Computed values

compound & case & functional & remark & energy barrier measured from the adsorbed state [eV] & ΔE$_{TS}$ with reactants at infinite separation as reference [eV] & reverse barrier [eV] & overall energy barrier (largest rise from any state to a later one) [eV] \\
\hline
Si(110) with H termination away from the reaction site & reaction GeH3CH3(g) → GeH2CH3* + H* (dissociative adsorption) at two bonded surface atoms (bare Si and bare Si), 1.25 nm² supercell & HSE06-D3(BJ)//r2SCAN+rVV10 with a ωB97M-V cluster correction & r2SCAN+rVV10 missed its lab check on barriers & 0.52 & -0.08 & 2.41 & 0.52 \\